{"formula": "Ag", "sg": "Fm-3m, No. 225", "case": "free-standing (111) slab, 1.19 nm thick,, thickness: 5 atomic layers, adsorbate: Cl (ordered, top side only), coverage: 6.9 atoms/nm²", "xc": "DFT-r2SCAN", "remark": "not checked against measurements; the adsorbed atoms are so close that they probably repel and overlap", "adsorption energy per Cl atom (against ½ Cl2, negative if bound, without zero-point energy) [eV]": -1.24}
{"formula": "Os", "sg": "P63/mmc, No. 194", "case": "free-standing (0001) slab, 1.08 nm thick,, thickness: 5 atomic layers, adsorbate: Cl (ordered, top side only), coverage: 7.7 atoms/nm²", "xc": "DFT-r2SCAN", "remark": "not checked against measurements; the adsorbed atoms are so close that they probably repel and overlap", "adsorption energy per Cl atom (against ½ Cl2, negative if bound, without zero-point energy) [eV]": -1.60}